Computed values

We ran r²SCAN+rVV10 on a Mo atom (in ClMo; bonded to Cl, and to 4 Mo of the surface) of reacted MoCl5 (split into ClMo (on Mo) and 4 × Cl (on Mo)) on clean Mo(110) (surface concentration Γ = 0.89 nm⁻²) (remark: other products may be lower) and found that its r(Mo-Cl) is 2.31 angstrom, its shortest bond length Mo-Mo (to the surface) is 2.44 Å, its longest bond length Mo-Mo (to the surface) is 2.70 Å and its vertical distance above the highest heavy atom of the adsorbate-free surface is 1.8 angstrom.

We ran r²SCAN+rVV10 on a Mo atom (in Cl2Mo; bonded to 2 Cl, and to 4 W of the surface) of reacted MoCl5 (split into Cl2Mo (on W) and 3 × Cl (on W)) on clean W(110) (surface concentration Γ = 0.88 nm⁻²) (remark: other products may be lower) and found that its r(Mo-Cl) is 2.37 angstrom, its shortest Mo(adsorbate)–W(surface) bond length is 2.50 angstrom, its d_max(Mo–W) to the surface is 2.95 angstrom and its vertical distance above the highest heavy atom of the adsorbate-free surface is 2.0 angstrom.